[SOGGA] SrSnN2 (space group I-42d), on the lattice of CaSnN2: wavenumber of the lowest-lying optical phonon at the Brillouin zone centre (negative if imaginary) = 132.1 cm⁻¹
[SevenNet-l3i5 (machine-learned potential)] Nb6Cr (space group C2/m), -0.5% uniaxial strain along [100]: wavenumber of the lowest-lying optical phonon at the Brillouin zone centre (negative if imaginary) = 83.46 cm⁻¹